Computed values

1. Ti$_4$MnIn$_3$ (P4/mmm): r2SCAN with spin–orbit coupling anisotropy constant K 0.0091 MJ/m³, magnetocrystalline anisotropy (MCA) 0.0027 meV per magnetic atom